Computed values

Calculations on YHf2Co2 (space group No. 139) with r²SCAN yield a perceptual lightness L* of 79, an a* value of -4, a b* of 2 and a metric chroma C*ab of 5.
Calculations on YPt5Ge2 (space group Immm) with r²SCAN yield a perceptual lightness L* of 79, an a* value of 0.00, a b* of 4 and a metric chroma C*ab of 4.
Calculations on Ti3Rh2Sn3 (space group No. 189) with r²SCAN yield a perceptual lightness L* of 78, an a* value of -1, a b* of 4 and a metric chroma C*ab of 4.
Calculations on Ca2InSbN (space group No. 123) with r²SCAN yield a perceptual lightness L* of 75, an a* value of -2, a b* of -8 and a metric chroma C*ab of 8.
With r²SCAN, we obtain for NbZn13 (space group No. 12) a perceptual lightness L* of 82, an a* value of 2, a b* of -1 and a metric chroma C*ab of 2.
Calculations on Mg3Sc4S8 (space group No. 12) with r²SCAN yield a perceptual lightness L* of 40, an a* value of -1, a b* of -15 and a metric chroma C*ab of 15.
Calculations on Ag8In (space group I4/mmm) with r²SCAN yield a perceptual lightness L* of 95, an a* value of -3, a b* of 14 and a metric chroma C*ab of 15.
With r²SCAN+rVV10, we obtain for ZnNiTe (space group No. 160) a perceptual lightness L* of 72, an a* value of -1, a b* of 17 and a metric chroma C*ab of 17.
With r²SCAN, we obtain for CoCu7 (space group No. 225) a perceptual lightness L* of 88, an a* value of 0.00, a b* of 9 and a metric chroma C*ab of 9.
With r²SCAN, we obtain for Ca3Pd4Sb4 (space group Immm) a perceptual lightness L* of 66, an a* value of 6, a b* of -2 and a metric chroma C*ab of 6.
Calculations on LaCu4Sb3 (space group P4/mmm) with r²SCAN yield a perceptual lightness L* of 79, an a* value of 0.00, a b* of -2 and a metric chroma C*ab of 2.
With r²SCAN, we obtain for Ag7Zn2Al3 (space group P2/m) a perceptual lightness L* of 88, an a* value of 1, a b* of 1 and a metric chroma C*ab of 1.
Calculations on MoFeNi2 (space group No. 139) with r²SCAN yield a perceptual lightness L* of 82, an a* value of 0.00, a b* of -2 and a metric chroma C*ab of 2.
With r²SCAN, we obtain for Y4Ni3Ga16 (space group P4/mmm) a perceptual lightness L* of 83, an a* value of -1, a b* of -1 and a metric chroma C*ab of 1.
With r²SCAN, we obtain for PrMg2Cu9 (space group No. 194) a perceptual lightness L* of 84, an a* value of 7, a b* of 6 and a metric chroma C*ab of 9.
Calculations on Y4AlS3 (space group No. 65) with r²SCAN yield a perceptual lightness L* of 70, an a* value of 3, a b* of 5 and a metric chroma C*ab of 6.
With r²SCAN, we obtain for TiPd6Al2 (space group No. 12) a perceptual lightness L* of 83, an a* value of -1, a b* of 7 and a metric chroma C*ab of 7.
With r²SCAN, we obtain for Sr3Ag4Zn2 (space group No. 12) a perceptual lightness L* of 85, an a* value of -2, a b* of -3 and a metric chroma C*ab of 3.
With r²SCAN, we obtain for ScPdCuZn (space group No. 216) a perceptual lightness L* of 71, an a* value of 34, a b* of 9 and a metric chroma C*ab of 35.
With r²SCAN, we obtain for FeNi3 (space group No. 123) a perceptual lightness L* of 85, an a* value of -1, a b* of 0.00 and a metric chroma C*ab of 1.
With r²SCAN, we obtain for ScZn17Al (space group No. 160) a perceptual lightness L* of 87, an a* value of -1, a b* of -2 and a metric chroma C*ab of 2.
With r²SCAN, we obtain for BaSn5 (space group P6/mmm) a perceptual lightness L* of 87, an a* value of 0.00, a b* of -2 and a metric chroma C*ab of 2.
Calculations on Er2Au2Sn (space group P42/mnm) with r²SCAN yield a perceptual lightness L* of 82, an a* value of -2, a b* of 3 and a metric chroma C*ab of 4.
With r²SCAN, we obtain for LaY2Pd4Ga2 (space group No. 12) a perceptual lightness L* of 77, an a* value of 2, a b* of 13 and a metric chroma C*ab of 13.